First-principles data

## model 3 of the SiO₂/Si(001) interface, O atom (bonded to 2 Si at 1.62 to 1.65 Å with an angle of 133°; 1.6 Å from the defect's centre; 3.0 Å into the amorphous SiO2 from the interface) at a Si dangling bond (backed by three O) (charge 0; spin moment 1 μB; 3.6 Å into the amorphous SiO2 from the interface) in a stack
HSE06 results
remark: one small model of the interface
q_IAO(O) in the ground state: -0.91 e